First-principles data

amorphous MoO3 with 4.1 OH per nm² (a model of molybdenum's native oxide), reaction [C4H9O3P]H* + HfCl4 → [C4H9O3P]HfCl3* + HCl at a full inhibitor layer of butylphosphonic acid (bound by BuPO3H2 + OH* → PC4H10O3* + H2O; 3.4 per nm²), less one molecule per cell,, 1.46 nm² cell / optB88-vdW//r2SCAN+rVV10 (remark: not checked against measurements; a structure isn't fully relaxed; from a constrained structure, not a true saddle; one patch of a glass that a learned potential made; the reference layer relaxed to a lower form) / TS energy relative to separated reactants: -0.81 eV / activation energy from the adsorbed state: 0.52 eV
TaI5 adsorbate on Al3Ta(110), Al-terminated / rev-vdW-DF2 (remark: this method missed its lab check on binding energies; some starts fell apart, so it may be short-lived) / harmonic ΔG_ads at 200 °C, 10 Pa: -1.27 eV / harmonic ΔG_ads at 300 °C, 10 Pa: -0.99 eV / harmonic ΔG_ads at 400 °C, 10 Pa: -0.71 eV
Si, Fe interstitial defect (Fe_i) / r2SCAN with HSE06 band edges (remark: a lower state may be missing) / no-phonon line energy for electron trapping by the defect in charge state +1: 0.73 eV / Franck–Condon shift for electron capture at charge +1: 0.09 eV / average phonon energy for electron capture in charge state +1: 37 meV / lower-bound Huang-Rhys factor for capture of an electron by the defect with charge +1: 2.6 / classical CC-diagram barrier to nonradiative electron trapping by a defect of charge +1: 1.07 eV / PL FWHM (300 K, electron capture, initial charge +1): 0.18 eV
amorphous InGaZnO4 (a-InGaZnO4), Ga atom (bonded to 4 O; to 5 O without the defect; 2.49 Å from the defect) at an O vacancy holding two H (charge 0; as two H on metals; the missing O was bonded to 2 Ga and 1 Zn; nearest metals Ga at 1.9 Å, Zn at 2.1 Å, Ga at 2.5 Å, Ga at 3.1 Å and Zn at 3.4 Å) / HSE06 on r2SCAN geometries (remark: such values missed their lab check; a learned potential made the glass) / ⁷¹Ga quadrupolar coupling constant C_Q: 10.2 MHz
non-crystalline SiO2, one Ar atom, saddle point at a single cell's diffusion bottleneck, in an Si9O9 ring, centered 2.18 Å from the closest atom of the guest-free glass, closest contact d(Ar–O) = 2.61 Å / r2SCAN+rVV10 (remark: a learned potential made the glass) / q_Bader(Ar): 0.00 e / max. glass-atom displacement: 0.47 angstrom / ΔE_strain of the amorphous host: 0.56 eV
clean NiAl(110) surface, Si atom (in H7NSi3; bonded to 2 H and N, and to Ni of the surface) of reacted trisilylamine (split into H7NSi3 (on Al and Ni) and 2 × H (on Ni)), surface coverage 1.08 nm⁻² / r2SCAN ΔSCF on r2SCAN+rVV10 geometries (remark: not checked against measurements; other products may be lower) / Si 2p3/2 XPS chemical shift vs. Si bonded to 3 H and N in the free SiH3(NSi2H6) molecule, corrected by adding the work function of the surface without the adsorbate: -2.07 eV / initial-state part of the Si 2p3/2 shift (relative to Si bonded to 3 H and N in gaseous SiH3(NSi2H6), after adding the adsorbate-free surface's work function): 0.90 eV / final-state (screening) part of the Si 2p3/2 shift (relative to Si bonded to 3 H and N in gaseous SiH3(NSi2H6), after adding the adsorbate-free surface's work function): -2.97 eV
SiC (space group P63mc), 4H polytype, in uniaxial strain normal to (11-20), lateral lattice held / r2SCAN / initial uniaxial-strain modulus: 528 GPa
an isolated pair of neutral Cr and Ga atoms, lowest electronic state found, classical scattering by the repulsive part of the potential, by centre-of-mass energy / scalar-relativistic LDA (remark: not checked against measurements) / cross section for momentum transfer at an energy of 100 eV: 3.54 Å² / cross section for momentum transfer at an energy of 300 eV: 2.14 Å² / cross section for momentum transfer at an energy of 1000 eV: 1.10 Å² / cross section for momentum transfer at an energy of 3000 eV: 0.570 Å²
the gas-phase dissociation MeSO3H⁻ (in loosely held pieces) → SO2(OH)⁻ + CH3, parent molecule: methanesulfonic acid / ωB97M-V//ωB97X-D3(BJ) (remark: not checked against measurements) / dissociation energy at 0 K: 0.13 eV
dissociation of adsorbed SiHCl3 into adsorbed SiCl3 and an adsorbed H atom on Si-terminated PtSi(011) (axes b < a < c) / RPBE//rev-vdW-DF2 (remark: not checked against measurements) / ΔE of reaction with adsorbates at infinite separation: -1.25 eV
P42/nmc-phase Hf0.5Zr0.5O2 whose cation sites are 3.12% Mg and whose O sites are 1.56% vacant, the vacancies compensating the dopant, in-plane lattice fixed to the polar phase's (001) plane at -2% biaxial strain, most stable orientation of this phase, one Zr16Hf15MgO63 special quasirandom structure / r2SCAN (remark: the same calculation in r2SCAN+rVV10 missed its lab check; the tetragonal cell is distorted, and is tetragonal only on average) / εr^S (static, mean): 36.3 / static dielectric constant ε33 along the film normal (fixed strain, 4-fold axis along the normal): 19.7 / lowest principal low-frequency permittivity at constant strain, electronic plus ionic: 19.6 / intermediate principal static κ at fixed strain: 38.3 / ε_max^S (static, largest principal value): 50.9
N(Si)2 dangling-bond defect near the Si(001)/Si3N4 interface, 0.1 Å into the amorphous Si3N4 from interface 1, total charge +1, reaction: N-H → bare N + H in a nearby bond / r2SCAN + harmonic transition-state theory (remark: one path at one site in one model; a carrier stays in the bands, so the reacting atoms have another charge; only H's modes are counted; no tunnelling; not checked against measurements) / H/D KIE for the forward step at 125 °C: 4.7 / H/D KIE for the forward step at 400 °C: 2.6 / kH/kD for the reverse reaction at 125 °C: 2.0 / kH/kD for the reverse reaction at 400 °C: 1.7